RPBE//rev-vdW-DF2 run on reaction Ni(CH2CHCH2)(Cp)* → Ni(CH2CHCH)(Cp)* + H* on Ni-terminated δ-Ni2Si(100) (axes b < a < c) precovered with 2.9 N(CH3)2 per nm², 1.05 nm² cell (remark: the layer rearranges into a higher form than its reference, and a lower one may exist; an adsorbate's ring lies on the surface, and has nearly left its metal; the surface itself rearranges; the reactant is unbound in this method, so this means little) finished: intrinsic activation energy of the surface step, from the adsorbed reactant = 0.74 eV
LAK on r2SCAN geometries run on amorphous In-Zn mixed oxide with a molar In-to-Zn ratio of 2:1, O atom (bonded to 3 In and 1 Zn; 3.23 Å from the defect) at an O vacancy (charge +2; the missing O was bonded to 1 In and 3 Zn; nearest metals Zn at 1.8 Å, Zn at 2.0 Å, In at 2.7 Å, Zn at 2.7 Å and In at 3.3 Å) (remark: such values missed their lab check; a learned potential made the glass) finished: nuclear quadrupole coupling constant C_Q of ¹⁷O = -2.62 MHz
r2SCAN meta-GGA run on wurtzite ZnO with Na on 8.33% of the cation sites and compensating vacancies on 4.17% of the O sites, stress-free, one quasi-random Zn44Na4O46 cell (remark: not checked against measurements) finished: unit-cell parameter a = 3.268 Å, lattice constant c = 5.254 Å
RPBE//rev-vdW-DF2 run on decomposition of SiH2Cl2* to SiH2Cl* + Cl* over silicon-terminated Mo3Si(110) with preadsorbed iodine (5.9 atoms/nm²), 1.35 nm² cell (remark: the saddle has no imaginary mode on a rigid slab; the layer rearranges into a higher form than its reference, and a lower one may exist; DFT didn't follow the whole path) finished: reverse reaction barrier with respect to separately adsorbed products = 0.56 eV